Simulation summary

Calculations on Ga3AsTe3 in Pmn21 with r2SCAN+rVV10 shifted to the HSE06 gap yield a refractive index at long wavelengths of 3.19, an electronic permittivity of 10.2, a refractive index at 589 nm of 3.75, a birefringence at long wavelengths of 0.071, a birefringence at 589 nm of 0.351 and an onset of direct absorption at 1 per μm of 1.25 eV.
Calculations on SnIrU in P6̄2m, No. 189 with r2SCAN meta-GGA yield a field gradient Vzz (Sn) of -7.23 ×10²¹ V/m² and a field gradient's asymmetry (Sn) of 0.90.
Calculations on Sc3Rh2Ga9 in Immm with r2SCAN meta-GGA yield a mean interband ε2 from 800 to 2500 nm of 30.
Calculations on CrB-type VB in Cmcm, No. 63 with r2SCAN meta-GGA yield a shear modulus of 247 GPa, a Young's modulus of 577 GPa, a Poisson ratio of 0.17, a density of 5.72 g/cm³, a hydrostatic bulk modulus of 288 GPa and a universal anisotropy index of 0.13. Experiment gives it a density of 5.44 g/cm³ (CrB type, pycnometry).
Calculations on ScY₇O₁₂ in C2/c, No. 15 with r2SCAN meta-GGA yield a field gradient Vzz (Sc) of 4.13 ×10²¹ V/m², a field gradient's asymmetry (Sc) of 0.24, a quadrupole coupling size (Sc) of 22.0 MHz and a highest NQR line (Sc) of 4.68 MHz.
With HSE06 hybrid DFT, we obtain for AlICl₆ in P2₁, No. 4 a calculated band gap of 3.42 eV.
Calculations on Sr2MnTeO6 in P21/c with r2SCAN meta-GGA yield a mean spins with what they induce (Mn) of 4.95 μB.
With r2SCAN meta-GGA, we obtain for Sc2Nb3Si4 in P21/c a resistivity times mean free path along worst axis of 30.9 ×10⁻¹⁶ Ω m².
With r2SCAN meta-GGA, we obtain for Au₂LaSi₂ in I4/mmm, No. 139 an elastic constant (C11) of 183 GPa, an elastic constant (C12) of 60.4 GPa, an elastic constant (C13) of 95.1 GPa, an elastic constant (C33) of 192 GPa, an elastic constant (C44) of 73.9 GPa and an elastic constant (C66) of 37.2 GPa.
With r2SCAN + spin-orbit coupling, we obtain for Ca₃SbP in Pnma, No. 62 a valence spin splitting of 0.00 meV, a valence spin splitting coefficient α of 0.00 eV Å, a conduction spin splitting of 0.00 meV and a conduction spin splitting coefficient α of 0.00 eV Å.
With r2SCAN meta-GGA, we obtain for Pt₆PdB₃ in P1, No. 1 a unscreened plasma energy of free electrons of 3.29 eV, a least unscreened plasma energy over polarisations of 2.93 eV, a lowest plasmon of 21.73 eV, a plasmonic quality −ε1/ε2 at 633 nm of 0.05, a sunlight absorbed by an opaque piece of 40 % and a daylight through a 10 nm film of 23 %.
With r2SCAN meta-GGA, we obtain for ReCu₃Br₂F₆ in C2/m, No. 12 a site moments (Re) of 1.31 μB.